Calculations on Zr2TiCN2 (P3m1) with TPSS yield a density of states within about 0.2 eV of the Fermi level of 0.327 states/eV per atom. With DFT (LDA), we obtain for Cd3NbAu4 (P4/mmm) (on the lattice of Mg3NbAu4) a density of states within about 0.2 eV of the Fermi level of 0.399 states/eV per atom. With DFT (LDA), we obtain for CoNi2CuSn4 (P3m1) a density of states within about 0.2 eV of the Fermi level of 0.575 states/eV per atom. Calculations on Cu3Ni3Sn2 (Pm) (+2.4% biaxial strain in the (010) plane) with DFT (r2SCAN) yield a density of states within about 0.2 eV of the Fermi level of 0.490 states/eV per atom, an energy relative to the unstrained cell of 10.45 meV/atom and a mean in-plane stress, positive in tension of 5.075 GPa. With LDA (VWN), we obtain for Sr2FeTaO6 (P4/mmm) a density of states within about 0.2 eV of the Fermi level of 0.271 states/eV per atom, a spin polarisation near the Fermi level of -44.47 % and a largest spin moment on one atom of 3.096 μB. With DFT-PBEsol, we obtain for Zr2VCu3 (P4/mmm) a density of states within about 0.2 eV of the Fermi level of 1.114 states/eV per atom, a shear modulus (Hill average) of 28.48 GPa, a Young's modulus (Hill average) of 80.09 GPa, an elastic constant C11 of 148.2 GPa, an elastic constant C12 of 134.6 GPa and an elastic constant C13 of 136.4 GPa. Calculations on Mg2RhAl3 (R-3m) (at 15 GPa) with r²SCAN+SOC yield a density of states within about 0.2 eV of the Fermi level of 0.280 states/eV per atom. With DFT-PBEsol, we obtain for Ru2Co4Ag (R3m) a density of states within about 0.2 eV of the Fermi level of 1.320 states/eV per atom, a spin polarisation near the Fermi level of -25.65 % and a largest spin moment on one atom of 1.682 μB. With DFT (LDA), we obtain for WMg6 (Fm-3m) a density of states within about 0.2 eV of the Fermi level of 1.015 states/eV per atom, a shear modulus (Hill average) of 28.57 GPa, a Young's modulus (Hill average) of 74.11 GPa, an elastic constant C11 of 82.63 GPa, an elastic constant C12 of 50.00 GPa and an elastic constant C44 of 41.57 GPa. Calculations on Ga3SbAs4 (P3m1) with SCAN yield a density of states within about 0.2 eV of the Fermi level of 0.290 states/eV per atom. With optB86b-vdW, we obtain for Fe5Ir (Amm2) a density of states within about 0.2 eV of the Fermi level of 1.262 states/eV per atom. Calculations on VAu (P21/m) with WC (remark: doubtful) yield a density of states within about 0.2 eV of the Fermi level of 0.810 states/eV per atom and a mean Fermi velocity of 3.107 10⁵ m/s.